Computed values

zinc-blende InAs in F-43m, interstitial H, charge +1 / HSE06 (remark: rough, as an atom is too loosely held to be harmonic) / stretching force constant between H and As (the nearest As) 15.1 eV/Å² / stretching force constant between H and In (the nearest In) 0.5 eV/Å² / stretching force constant between H and In (the 2nd to 4th nearest In) 0.0 eV/Å²